First-principles data

[GGA-PBEsol] Ag1 Cu4 Ir1 [P3m1], +3% uniaxial strain along [11-20]: volume = 13.0 Å³/atom